{"compound": "orthorhombic CuO2Sr", "method": "r2SCAN+U", "bulk modulus [GPa]": 101}
{"compound": "pyrite-type cobalt phosphosulfide", "method": "r2SCAN+rVV10", "bulk modulus [GPa]": 164}